According to HSE06 on r2SCAN geometries, an O atom (bonded to 3 In and 1 Zn; 3.86 Å from the defect) at interstitial H (charge -1; as a hydroxyl; nearest metals In at 2.6 Å, Ga at 2.6 Å, Ga at 3.1 Å, In at 3.3 Å and Ga at 3.4 Å) in low-density a-InGaZnO4 (ρ = 5.53 g/cm³) (remark: such values missed their lab check; a learned potential made the glass; metals trap two of the electrons, and in HSE06 such forms are almost never as stable as charge +1) has a quadrupole coupling C_Q of ¹⁷O of 3.85 MHz.